Relaxed structures from a DFT study of these cases:
- a layer of atomic N on the Pt(111) surface; 10.6 N atoms/nm²
- subsurface interstitial N under the Pt(111) surface
- inward diffusion of N at the Pt(111) surface
- outward diffusion of N at the Pt(111) surface
- the transition state for diffusion of N into the Pt(111) surface

They can include metastable forms, forms that only their symmetry keeps from distorting, and reference structures, such as a clean host or a free molecule. Many lattices were held, and may come from another functional. Learned potentials proposed many of the starting structures, and made any amorphous part.

A slab (5 N and 42 Pt atoms), relaxed in rev-vdW-DF2 with the first 14 atoms held:
47
Lattice="7.3901 0 0 -3.695 6.4 0 0 0 24.9" pbc="T T F"
Pt 4.223 0.61 5.5
Pt -0.528 1.524 5.5
Pt 2.111 2.438 5.5
Pt 4.751 3.352 5.5
Pt 0 4.267 5.5
Pt 2.639 5.181 5.5
Pt -2.112 6.095 5.5
Pt 5.807 0.305 7.781
Pt 1.056 1.219 7.781
Pt 3.695 2.133 7.781
Pt -1.056 3.048 7.781
Pt 1.584 3.962 7.781
Pt 4.223 4.876 7.781
Pt -0.528 5.79 7.781
Pt -0.002 0.003 10.047
Pt 2.641 0.915 10.047
Pt 3.173 3.659 10.048
Pt 1.058 5.483 10.048
Pt 5.279 1.834 10.062
Pt 0.526 2.741 10.062
Pt -1.577 4.571 10.062
Pt 4.22 0.606 12.326
Pt -0.521 1.529 12.349
Pt 2.126 2.436 12.326
Pt 0.002 4.27 12.35
Pt 2.645 5.183 12.319
Pt -2.108 6.107 12.325
Pt 4.756 3.352 12.35
Pt 5.811 0.313 14.614
Pt 1.59 3.958 14.614
Pt 4.239 4.88 14.614
Pt 1.08 1.235 14.656
Pt 3.708 2.115 14.658
Pt -1.046 3.051 14.675
Pt -0.538 5.799 14.658
Pt -0.015 0.075 16.935
Pt 3.256 3.645 16.936
Pt 1.018 5.427 16.935
Pt 5.334 1.806 17.049
Pt 0.541 2.794 17.049
Pt -1.615 4.548 17.051
Pt 2.652 0.916 17.161
N 2.651 5.182 18.029
N 4.31 0.549 18.157
N 2.14 2.535 18.158
N -1.043 3.049 18.202
N -2.19 6.064 18.158

A slab (5 N and 42 Pt atoms), relaxed in rev-vdW-DF2 with the first 14 atoms held:
47
Lattice="7.3901 0 0 -3.695 6.4 0 0 0 24.9" pbc="T T F"
Pt 4.223 0.61 5.5
Pt -0.528 1.524 5.5
Pt 2.111 2.438 5.5
Pt 4.751 3.352 5.5
Pt 0 4.267 5.5
Pt 2.639 5.181 5.5
Pt -2.112 6.095 5.5
Pt 5.807 0.305 7.781
Pt 1.056 1.219 7.781
Pt 3.695 2.133 7.781
Pt -1.056 3.048 7.781
Pt 1.584 3.962 7.781
Pt 4.223 4.876 7.781
Pt -0.528 5.79 7.781
Pt -1.578 4.567 10.05
Pt 1.057 5.483 10.045
Pt 0.006 0.001 10.054
Pt 2.636 0.912 10.063
Pt 5.272 1.823 10.057
Pt 0.526 2.744 10.057
Pt 3.171 3.658 10.055
Pt 4.228 0.608 12.342
Pt -0.528 1.524 12.335
Pt 2.112 2.433 12.338
Pt 4.748 3.353 12.335
Pt 0.004 4.272 12.335
Pt 2.635 5.193 12.33
Pt -2.119 6.093 12.342
Pt 3.692 2.145 14.641
Pt -1.074 3.055 14.623
Pt 1.568 3.983 14.621
Pt 4.232 4.903 14.631
Pt -0.509 5.806 14.641
Pt 5.801 0.294 14.687
Pt 1.043 1.223 14.659
Pt 0.589 2.786 16.903
Pt 3.156 3.668 16.861
Pt 2.595 0.986 16.972
Pt 5.265 1.926 16.995
Pt -1.605 4.561 16.979
Pt 7.328 0.018 17.13
Pt 1.001 5.589 17.367
N -0.521 1.655 18.122
N -2.09 6.102 18.129
N 4.129 0.87 18.228
N -0.07 4.177 18.184
N 2.706 5.01 18.2

A slab (5 N and 42 Pt atoms), relaxed in rev-vdW-DF2 with the first 14 atoms held:
47
Lattice="7.3901 0 0 -3.695 6.4 0 0 0 24.9" pbc="T T F"
Pt 4.223 0.61 5.5
Pt -0.528 1.524 5.5
Pt 2.111 2.438 5.5
Pt 4.751 3.352 5.5
Pt 0 4.267 5.5
Pt 2.639 5.181 5.5
Pt -2.112 6.095 5.5
Pt 5.807 0.305 7.781
Pt 1.056 1.219 7.781
Pt 3.695 2.133 7.781
Pt -1.056 3.048 7.781
Pt 1.584 3.962 7.781
Pt 4.223 4.876 7.781
Pt -0.528 5.79 7.781
Pt 7.389 0 10.058
Pt 2.639 0.91 10.05
Pt 5.281 1.831 10.05
Pt 0.525 2.74 10.057
Pt 3.163 3.659 10.05
Pt -1.586 4.574 10.057
Pt 1.058 5.486 10.057
Pt 4.218 0.606 12.326
Pt -0.533 1.524 12.346
Pt 2.105 2.441 12.326
Pt 4.752 3.353 12.326
Pt -0.003 4.267 12.338
Pt 2.636 5.179 12.346
Pt -2.113 6.096 12.346
Pt 5.818 0.29 14.647
Pt 1.029 1.212 14.647
Pt 3.69 2.134 14.598
Pt -1.054 3.052 14.649
Pt 1.571 3.966 14.648
Pt 4.223 4.899 14.648
Pt -0.533 5.782 14.648
Pt 2.613 0.803 16.927
Pt 5.378 1.869 16.927
Pt 3.074 3.73 16.927
Pt 0.595 2.675 17.023
Pt -1.685 4.543 17.025
Pt 1.073 5.584 17.022
Pt 7.382 0.001 17.741
N 3.688 2.134 17.931
N -0.005 4.268 18.013
N 5.59 0.411 18.345
N 1.245 1.347 18.345
N 4.229 4.644 18.345

A slab (5 N and 42 Pt atoms), relaxed in rev-vdW-DF2 with the first 14 atoms held:
47
Lattice="7.3901 0 0 -3.695 6.4 0 0 0 24.9" pbc="T T F"
Pt 4.223 0.61 5.5
Pt -0.528 1.524 5.5
Pt 2.111 2.438 5.5
Pt 4.751 3.352 5.5
Pt 0 4.267 5.5
Pt 2.639 5.181 5.5
Pt -2.112 6.095 5.5
Pt 5.807 0.305 7.781
Pt 1.056 1.219 7.781
Pt 3.695 2.133 7.781
Pt -1.056 3.048 7.781
Pt 1.584 3.962 7.781
Pt 4.223 4.876 7.781
Pt -0.528 5.79 7.781
Pt 1.056 5.485 10.046
Pt 0 0.001 10.06
Pt 2.64 0.914 10.06
Pt 5.276 1.826 10.051
Pt 0.529 2.743 10.061
Pt 3.168 3.661 10.052
Pt -1.58 4.57 10.051
Pt 4.231 0.604 12.335
Pt -0.521 1.527 12.336
Pt 2.113 2.432 12.336
Pt 4.753 3.353 12.318
Pt 0.004 4.276 12.334
Pt 2.632 5.179 12.335
Pt -2.115 6.098 12.335
Pt 5.798 0.283 14.648
Pt 3.685 2.15 14.602
Pt -1.06 3.028 14.602
Pt 1.573 3.984 14.646
Pt 4.248 4.882 14.602
Pt -0.499 5.792 14.645
Pt 1.059 1.22 14.666
Pt 5.306 1.855 16.928
Pt 3.182 3.629 16.926
Pt -1.61 4.583 16.925
Pt 0.04 0.04 16.965
Pt 2.597 0.93 16.961
Pt 0.546 2.699 16.96
Pt 1.062 5.487 17.484
N 4.153 0.851 18.142
N -0.167 4.085 18.141
N 2.892 5.129 18.141
N 1.926 2.562 20.412
N 1.469 1.693 20.936

A slab (5 N and 42 Pt atoms), relaxed in rev-vdW-DF2 with the first 14 atoms held:
47
Lattice="7.3901 0 0 -3.695 6.4 0 0 0 24.9" pbc="T T F"
Pt 4.223 0.61 5.5
Pt -0.528 1.524 5.5
Pt 2.111 2.438 5.5
Pt 4.751 3.352 5.5
Pt 0 4.267 5.5
Pt 2.639 5.181 5.5
Pt -2.112 6.095 5.5
Pt 5.807 0.305 7.781
Pt 1.056 1.219 7.781
Pt 3.695 2.133 7.781
Pt -1.056 3.048 7.781
Pt 1.584 3.962 7.781
Pt 4.223 4.876 7.781
Pt -0.528 5.79 7.781
Pt 1.057 5.483 10.045
Pt -0.001 0.009 10.057
Pt 2.638 0.907 10.061
Pt 5.279 1.829 10.053
Pt 0.534 2.749 10.058
Pt 3.172 3.654 10.061
Pt -1.586 4.569 10.055
Pt 4.235 0.6 12.334
Pt -0.51 1.539 12.337
Pt 2.128 2.414 12.348
Pt 4.753 3.347 12.347
Pt 0.02 4.274 12.34
Pt 2.635 5.18 12.332
Pt -2.129 6.088 12.343
Pt 5.929 0.405 14.646
Pt -1.04 3.071 14.634
Pt -0.635 5.801 14.634
Pt 1.075 1.198 14.697
Pt 3.776 2.099 14.67
Pt 1.65 3.803 14.666
Pt 4.201 4.857 14.661
N 1.093 5.483 15.456
Pt 2.619 0.877 16.957
Pt 0.609 2.732 17.025
Pt 3.205 3.543 16.972
Pt -1.633 4.554 16.964
Pt 5.339 1.855 17.184
Pt -3.62 6.344 17.182
Pt 1.118 5.517 17.73
N -0.396 1.538 18.239
N -0.197 4.184 18.213
N 4.035 0.832 18.299
N 2.913 4.943 18.31

A slab (5 N and 42 Pt atoms), relaxed in rev-vdW-DF2 with the first 14 atoms held:
47
Lattice="7.3901 0 0 -3.695 6.4 0 0 0 24.9" pbc="T T F"
Pt 4.223 0.61 5.5
Pt -0.528 1.524 5.5
Pt 2.111 2.438 5.5
Pt 4.751 3.352 5.5
Pt 0 4.267 5.5
Pt 2.639 5.181 5.5
Pt -2.112 6.095 5.5
Pt 5.807 0.305 7.781
Pt 1.056 1.219 7.781
Pt 3.695 2.133 7.781
Pt -1.056 3.048 7.781
Pt 1.584 3.962 7.781
Pt 4.223 4.876 7.781
Pt -0.528 5.79 7.781
Pt 7.38 0.001 10.049
Pt 2.638 0.911 10.042
Pt 5.267 1.823 10.061
Pt 0.522 2.745 10.056
Pt 3.173 3.671 10.058
Pt -1.576 4.56 10.059
Pt 1.054 5.478 10.059
Pt 4.217 0.601 12.343
Pt -0.551 1.535 12.324
Pt 2.133 2.458 12.294
Pt -2.119 6.073 12.289
Pt 4.756 3.357 12.351
Pt 0.017 4.257 12.379
Pt 2.629 5.197 12.37
Pt 1.061 1.222 14.463
Pt 3.75 2.163 14.63
Pt -0.488 5.794 14.628
Pt 5.816 0.293 14.73
Pt -1.038 3.049 14.708
Pt 1.584 3.985 14.731
Pt 4.227 4.908 14.678
N 1.183 1.228 16.4
Pt 3.02 0.867 16.969
Pt 3.242 3.585 16.96
Pt -1.585 4.683 16.957
Pt 5.502 1.918 17.179
Pt 0.641 2.971 17.234
Pt -3.604 6.289 17.447
Pt 1.2 5.539 18.023
N -0.327 1.611 18.364
N -0.291 4.383 18.381
N 4.304 0.942 18.473
N 2.954 4.811 18.484

A slab (5 N and 42 Pt atoms), relaxed in rev-vdW-DF2 with the first 14 atoms held:
47
Lattice="7.3901 0 0 -3.695 6.4 0 0 0 24.9" pbc="T T F"
Pt 4.223 0.61 5.5
Pt -0.528 1.524 5.5
Pt 2.111 2.438 5.5
Pt 4.751 3.352 5.5
Pt 0 4.267 5.5
Pt 2.639 5.181 5.5
Pt -2.112 6.095 5.5
Pt 5.807 0.305 7.781
Pt 1.056 1.219 7.781
Pt 3.695 2.133 7.781
Pt -1.056 3.048 7.781
Pt 1.584 3.962 7.781
Pt 4.223 4.876 7.781
Pt -0.528 5.79 7.781
Pt 2.635 0.917 10.042
Pt 5.27 1.835 10.042
Pt 0.531 2.747 10.044
Pt 3.183 3.675 10.075
Pt -1.575 4.569 10.065
Pt 1.064 5.482 10.054
Pt -3.693 6.396 10.058
Pt 4.209 0.61 12.304
Pt -0.571 1.531 12.287
Pt 2.126 2.45 12.312
Pt 0.018 4.245 12.342
Pt -2.129 6.074 12.339
Pt 4.74 3.359 12.386
Pt 2.648 5.184 12.401
Pt 0.936 1.325 14.513
Pt -0.474 5.695 14.604
Pt 5.785 0.229 14.672
Pt 3.652 2.034 14.689
Pt -1.164 3.006 14.686
Pt 1.542 3.933 14.748
Pt 4.102 4.736 14.934
N -2.148 6.21 15.523
Pt 5.278 1.466 17.039
Pt 0.572 2.467 16.965
Pt 3.109 3.295 17.038
Pt 2.562 0.49 17.14
Pt -1.684 4.145 17.322
Pt 0.981 5.25 17.741
N -0.454 1.137 18
N 4.059 0.621 18.385
N -0.119 3.764 18.376
N 2.726 4.615 18.401
Pt -3.258 5.918 18.392

A slab (5 N and 42 Pt atoms), relaxed in rev-vdW-DF2 with the first 14 atoms held:
47
Lattice="7.3901 0 0 -3.695 6.4 0 0 0 24.9" pbc="T T F"
Pt 4.223 0.61 5.5
Pt -0.528 1.524 5.5
Pt 2.111 2.438 5.5
Pt 4.751 3.352 5.5
Pt 0 4.267 5.5
Pt 2.639 5.181 5.5
Pt -2.112 6.095 5.5
Pt 5.807 0.305 7.781
Pt 1.056 1.219 7.781
Pt 3.695 2.133 7.781
Pt -1.056 3.048 7.781
Pt 1.584 3.962 7.781
Pt 4.223 4.876 7.781
Pt -0.528 5.79 7.781
Pt 3.187 3.64 10.047
Pt 7.383 0.01 10.069
Pt 2.611 0.91 10.051
Pt 5.274 1.819 10.067
Pt 0.532 2.77 10.056
Pt -1.581 4.57 10.078
Pt 1.059 5.489 10.059
Pt 4.072 0.64 12.341
Pt 2.688 5.036 12.331
Pt -0.43 1.651 12.357
Pt 2.112 2.437 12.36
Pt 4.79 3.329 12.379
Pt 0.013 4.327 12.387
Pt -2.171 6.089 12.381
N 5.808 0.302 13.147
Pt 3.743 2.183 14.719
Pt -1.02 3.057 14.71
Pt 1.59 4.001 14.73
Pt 4.249 4.91 14.724
Pt -0.502 5.835 14.698
Pt 1.078 1.237 14.767
Pt 5.82 0.315 15.097
Pt 2.69 0.957 16.964
Pt 3.218 3.68 16.985
Pt -1.539 4.633 16.988
Pt 0.653 2.834 17.067
Pt 0.164 0.026 17.333
Pt 5.348 1.978 17.352
Pt 1.181 5.63 17.664
N -0.338 1.65 18.318
N -0.109 4.298 18.252
N 4.046 0.884 18.37
N 2.929 5.028 18.382

A slab (5 N and 42 Pt atoms), relaxed in rev-vdW-DF2 with the first 14 atoms held:
47
Lattice="7.3901 0 0 -3.695 6.4 0 0 0 24.9" pbc="T T F"
Pt 4.223 0.61 5.5
Pt -0.528 1.524 5.5
Pt 2.111 2.438 5.5
Pt 4.751 3.352 5.5
Pt 0 4.267 5.5
Pt 2.639 5.181 5.5
Pt -2.112 6.095 5.5
Pt 5.807 0.305 7.781
Pt 1.056 1.219 7.781
Pt 3.695 2.133 7.781
Pt -1.056 3.048 7.781
Pt 1.584 3.962 7.781
Pt 4.223 4.876 7.781
Pt -0.528 5.79 7.781
Pt 0.013 0.021 10.042
Pt 3.173 3.644 10.034
Pt 1.04 5.487 10.029
Pt 2.638 0.913 10.065
Pt 5.278 1.826 10.075
Pt 0.522 2.749 10.088
Pt -1.585 4.567 10.077
Pt 2.629 5.197 12.209
Pt 4.24 0.62 12.366
Pt -0.522 1.538 12.405
Pt 2.109 2.431 12.366
Pt 4.751 3.349 12.371
Pt -0.004 4.278 12.389
Pt -2.108 6.106 12.372
N 2.631 5.229 14.164
Pt 3.668 2.2 14.691
Pt 4.446 4.858 14.742
Pt -0.435 5.831 14.691
Pt 1.052 1.171 14.761
Pt -1.047 3.053 14.766
Pt 1.448 3.832 14.783
Pt 5.747 0.511 14.887
Pt 2.687 0.924 16.961
Pt 3.222 3.644 17.004
Pt -1.514 4.605 17.075
Pt 0.663 2.785 17.182
Pt -3.554 6.399 17.222
Pt 5.344 1.938 17.29
Pt 1.182 5.583 17.653
N 4.059 0.851 18.341
N -0.381 1.564 18.314
N -0.088 4.268 18.337
N 2.946 5.028 18.356

A slab (5 N and 42 Pt atoms), relaxed in rev-vdW-DF2 with the first 14 atoms held:
47
Lattice="7.3901 0 0 -3.695 6.4 0 0 0 24.9" pbc="T T F"
Pt 4.223 0.61 5.5
Pt -0.528 1.524 5.5
Pt 2.111 2.438 5.5
Pt 4.751 3.352 5.5
Pt 0 4.267 5.5
Pt 2.639 5.181 5.5
Pt -2.112 6.095 5.5
Pt 5.807 0.305 7.781
Pt 1.056 1.219 7.781
Pt 3.695 2.133 7.781
Pt -1.056 3.048 7.781
Pt 1.584 3.962 7.781
Pt 4.223 4.876 7.781
Pt -0.528 5.79 7.781
Pt 0.528 2.719 10.032
Pt -1.613 4.57 10.028
Pt 1.064 5.498 10.02
Pt 7.385 0.003 10.076
Pt 2.637 0.907 10.088
Pt 5.267 1.828 10.079
Pt 3.158 3.655 10.084
Pt 0.001 4.27 12.181
Pt 4.229 0.609 12.386
Pt -0.538 1.521 12.386
Pt 2.1 2.424 12.392
Pt 4.728 3.351 12.385
Pt 2.63 5.179 12.377
Pt -2.126 6.096 12.381
N 0.026 4.266 14.129
Pt 4.304 4.926 14.723
Pt 5.8 0.229 14.771
Pt 1.014 1.273 14.772
Pt 3.716 2.145 14.767
Pt -1.183 2.885 14.766
Pt 1.799 3.945 14.821
Pt -0.564 5.987 14.776
Pt -1.55 4.647 17.029
Pt 2.636 0.988 17.065
Pt 0.664 2.852 17.114
Pt 3.277 3.653 17.081
Pt 0.096 0.028 17.174
Pt 5.352 1.917 17.268
Pt 1.146 5.587 17.629
N -0.363 1.608 18.264
N -0.133 4.281 18.303
N 4.079 0.858 18.363
N 2.923 5.082 18.355

A slab (5 N and 42 Pt atoms), relaxed in rev-vdW-DF2 with the first 14 atoms held:
47
Lattice="7.3901 0 0 -3.695 6.4 0 0 0 24.9" pbc="T T F"
Pt 4.223 0.61 5.5
Pt -0.528 1.524 5.5
Pt 2.111 2.438 5.5
Pt 4.751 3.352 5.5
Pt 0 4.267 5.5
Pt 2.639 5.181 5.5
Pt -2.112 6.095 5.5
Pt 5.807 0.305 7.781
Pt 1.056 1.219 7.781
Pt 3.695 2.133 7.781
Pt -1.056 3.048 7.781
Pt 1.584 3.962 7.781
Pt 4.223 4.876 7.781
Pt -0.528 5.79 7.781
Pt -1.611 4.562 10.044
Pt 0.013 0.033 10.052
Pt 2.66 0.891 10.052
Pt 5.277 1.826 10.074
Pt 0.534 2.752 10.076
Pt 3.163 3.658 10.072
Pt 1.062 5.477 10.058
Pt -0.152 4.312 12.337
Pt 2.759 5.311 12.336
Pt 4.293 0.582 12.379
Pt -0.498 1.588 12.392
Pt 2.18 2.282 12.359
Pt 4.715 3.332 12.385
Pt -2.105 6.101 12.363
N 1.593 3.97 13.106
Pt 5.902 0.282 14.748
Pt 3.786 2.107 14.735
Pt -0.979 3.013 14.733
Pt 4.327 4.85 14.742
Pt -0.431 5.767 14.69
Pt 1.117 1.199 14.77
Pt 1.7 3.989 15.056
Pt 2.726 0.819 16.96
Pt -1.477 4.502 17.015
Pt 5.431 1.775 17.17
Pt 3.335 3.498 17.157
Pt -3.536 6.27 17.162
Pt 0.733 2.673 17.259
Pt 1.226 5.423 17.639
N 4.149 0.721 18.281
N -0.355 1.416 18.289
N -0.099 4.162 18.334
N 2.992 4.952 18.403

A slab (5 N and 42 Pt atoms), relaxed in rev-vdW-DF2 with the first 14 atoms held:
47
Lattice="7.3901 0 0 -3.695 6.4 0 0 0 24.9" pbc="T T F"
Pt 4.223 0.61 5.5
Pt -0.528 1.524 5.5
Pt 2.111 2.438 5.5
Pt 4.751 3.352 5.5
Pt 0 4.267 5.5
Pt 2.639 5.181 5.5
Pt -2.112 6.095 5.5
Pt 5.807 0.305 7.781
Pt 1.056 1.219 7.781
Pt 3.695 2.133 7.781
Pt -1.056 3.048 7.781
Pt 1.584 3.962 7.781
Pt 4.223 4.876 7.781
Pt -0.528 5.79 7.781
Pt -1.585 4.566 10.038
Pt 1.054 5.48 10.038
Pt 2.63 0.916 10.06
Pt 5.28 1.823 10.053
Pt 0.527 2.733 10.072
Pt 3.159 3.654 10.065
Pt 3.686 6.398 10.057
Pt 4.224 0.621 12.312
Pt 4.748 3.342 12.304
Pt 0.003 4.27 12.311
Pt 2.616 5.192 12.339
Pt -2.124 6.099 12.319
Pt -0.507 1.514 12.369
Pt 2.097 2.422 12.392
Pt 3.75 2.202 14.638
Pt -1.037 3.059 14.589
Pt 4.205 4.883 14.563
Pt -0.455 5.825 14.558
Pt 5.814 0.324 14.696
Pt 1.575 4.016 14.669
Pt 1.062 1.195 14.808
N 1.193 0.201 16.613
Pt -1.66 4.775 16.797
Pt 2.89 1.087 16.963
Pt 5.375 1.996 17.022
Pt 0.527 2.993 16.966
Pt 3.111 3.782 16.974
Pt 1.006 5.561 18.003
Pt 3.592 6.199 18.015
N -0.42 1.675 18.17
N -0.407 4.278 18.266
N 4.196 1.02 18.39
N 2.622 4.635 18.73

A slab (5 N and 42 Pt atoms), relaxed in rev-vdW-DF2 with the first 14 atoms held:
47
Lattice="7.3901 0 0 -3.695 6.4 0 0 0 24.9" pbc="T T F"
Pt 4.223 0.61 5.5
Pt -0.528 1.524 5.5
Pt 2.111 2.438 5.5
Pt 4.751 3.352 5.5
Pt 0 4.267 5.5
Pt 2.639 5.181 5.5
Pt -2.112 6.095 5.5
Pt 5.807 0.305 7.781
Pt 1.056 1.219 7.781
Pt 3.695 2.133 7.781
Pt -1.056 3.048 7.781
Pt 1.584 3.962 7.781
Pt 4.223 4.876 7.781
Pt -0.528 5.79 7.781
Pt -1.586 4.564 10.048
Pt 7.382 0.005 10.059
Pt 2.626 0.919 10.055
Pt 5.267 1.822 10.054
Pt 0.525 2.748 10.063
Pt 3.165 3.663 10.06
Pt 1.047 5.488 10.051
Pt 4.21 0.609 12.344
Pt -0.54 1.513 12.345
Pt 2.115 2.455 12.346
Pt 4.752 3.347 12.33
Pt 0.003 4.266 12.342
Pt -2.136 6.097 12.322
Pt 2.619 5.204 12.353
Pt 1.17 1.351 14.649
Pt 3.723 2.151 14.649
Pt -1.017 2.982 14.625
Pt 4.274 4.756 14.629
Pt -0.56 5.765 14.601
Pt 1.575 4.043 14.692
Pt 5.645 0.317 14.781
N 0.029 0.012 15.507
Pt 2.665 0.867 16.898
Pt -1.573 4.522 16.918
Pt 0.634 2.771 17.014
Pt 3.164 3.585 16.966
Pt 5.277 1.883 17.186
Pt 1.112 5.561 17.625
Pt -3.479 6.297 17.555
N -0.45 1.602 18.212
N -0.162 4.204 18.201
N 4.011 0.824 18.311
N 2.823 4.899 18.381

A slab (5 N and 42 Pt atoms), relaxed in rev-vdW-DF2 with the first 14 atoms held:
47
Lattice="7.3901 0 0 -3.695 6.4 0 0 0 24.9" pbc="T T F"
Pt 4.223 0.61 5.5
Pt -0.528 1.524 5.5
Pt 2.111 2.438 5.5
Pt 4.751 3.352 5.5
Pt 0 4.267 5.5
Pt 2.639 5.181 5.5
Pt -2.112 6.095 5.5
Pt 5.807 0.305 7.781
Pt 1.056 1.219 7.781
Pt 3.695 2.133 7.781
Pt -1.056 3.048 7.781
Pt 1.584 3.962 7.781
Pt 4.223 4.876 7.781
Pt -0.528 5.79 7.781
Pt -1.585 4.572 10.047
Pt 1.058 5.483 10.045
Pt -0.006 0.012 10.066
Pt 2.641 0.913 10.051
Pt 5.275 1.828 10.064
Pt 0.522 2.737 10.055
Pt 3.169 3.659 10.055
Pt 4.24 0.612 12.338
Pt 2.102 2.434 12.326
Pt 4.758 3.375 12.332
Pt 0.014 4.259 12.309
Pt 2.636 5.187 12.345
Pt -2.125 6.112 12.327
Pt -0.523 1.528 12.382
Pt 3.695 2.283 14.617
Pt -0.559 5.713 14.571
Pt 1.112 1.252 14.748
Pt -1.043 3.01 14.663
Pt 1.567 4.005 14.684
Pt 4.241 4.928 14.666
Pt 5.93 0.297 14.765
N 4.16 0.639 15.56
Pt -1.531 4.607 16.933
Pt 0.645 2.818 17.038
Pt 3.219 3.665 16.973
Pt 2.724 0.925 17.084
Pt 0.112 0.038 17.232
Pt 5.366 2.069 17.812
Pt 1.219 5.625 17.966
N -0.12 4.27 18.246
N -0.223 1.611 18.375
N 3.032 5.011 18.393
N 4.035 0.88 18.604

A slab (5 N and 42 Pt atoms), relaxed in rev-vdW-DF2 with the first 14 atoms held:
47
Lattice="7.3901 0 0 -3.695 6.4 0 0 0 24.9" pbc="T T F"
Pt 4.223 0.61 5.5
Pt -0.528 1.524 5.5
Pt 2.111 2.438 5.5
Pt 4.751 3.352 5.5
Pt 0 4.267 5.5
Pt 2.639 5.181 5.5
Pt -2.112 6.095 5.5
Pt 5.807 0.305 7.781
Pt 1.056 1.219 7.781
Pt 3.695 2.133 7.781
Pt -1.056 3.048 7.781
Pt 1.584 3.962 7.781
Pt 4.223 4.876 7.781
Pt -0.528 5.79 7.781
Pt 5.283 1.84 10.048
Pt -1.577 4.584 10.043
Pt 1.071 5.487 10.046
Pt 0 0.013 10.077
Pt 2.637 0.927 10.051
Pt 0.533 2.749 10.058
Pt 3.171 3.673 10.07
Pt 4.231 0.624 12.292
Pt 4.761 3.389 12.319
Pt 0.031 4.277 12.309
Pt -2.127 6.112 12.342
Pt -0.509 1.53 12.359
Pt 2.12 2.446 12.363
Pt 2.639 5.207 12.404
Pt 3.684 2.212 14.581
Pt -1.018 3.009 14.584
Pt -0.554 5.72 14.555
Pt 5.754 0.249 14.701
Pt 1.558 3.958 14.725
Pt 4.22 4.919 14.727
Pt 1.074 1.18 14.76
N 4.613 1.231 16.022
Pt 2.822 0.664 16.946
Pt -1.461 4.389 16.891
Pt 0.702 2.619 17.038
Pt 3.203 3.56 16.961
Pt -3.422 6.215 17.382
Pt 5.403 1.882 17.779
Pt 1.299 5.424 17.966
N -0.065 4.079 18.223
N -0.179 1.441 18.37
N 3.101 4.796 18.488
N 4.034 0.619 18.579

A slab (5 N and 42 Pt atoms), relaxed in rev-vdW-DF2 with the first 14 atoms held:
47
Lattice="7.3901 0 0 -3.695 6.4 0 0 0 24.9" pbc="T T F"
Pt 4.223 0.61 5.5
Pt -0.528 1.524 5.5
Pt 2.111 2.438 5.5
Pt 4.751 3.352 5.5
Pt 0 4.267 5.5
Pt 2.639 5.181 5.5
Pt -2.112 6.095 5.5
Pt 5.807 0.305 7.781
Pt 1.056 1.219 7.781
Pt 3.695 2.133 7.781
Pt -1.056 3.048 7.781
Pt 1.584 3.962 7.781
Pt 4.223 4.876 7.781
Pt -0.528 5.79 7.781
Pt 1.057 5.485 10.043
Pt -0.002 0.002 10.067
Pt 2.631 0.912 10.062
Pt 5.274 1.824 10.056
Pt 0.52 2.743 10.059
Pt 3.166 3.652 10.051
Pt -1.584 4.571 10.052
Pt 4.245 0.61 12.336
Pt 2.083 2.425 12.339
Pt 4.742 3.348 12.33
Pt 0.011 4.289 12.324
Pt 2.638 5.166 12.336
Pt -0.533 1.519 12.364
Pt -2.121 6.096 12.35
Pt 3.535 2.171 14.618
Pt -0.951 3.154 14.601
Pt 4.273 4.855 14.648
Pt -0.489 5.849 14.628
Pt 5.867 0.129 14.734
Pt 1.008 1.178 14.729
Pt 1.567 3.971 14.676
N 5.278 1.832 15.432
Pt 3.17 3.614 16.945
Pt -1.545 4.569 16.938
Pt 2.626 0.879 16.966
Pt 0.63 2.761 17.065
Pt -3.599 6.321 17.194
Pt 5.28 1.918 17.454
Pt 1.142 5.525 17.668
N -0.156 4.204 18.248
N -0.345 1.519 18.261
N 2.916 4.959 18.341
N 3.976 0.759 18.385
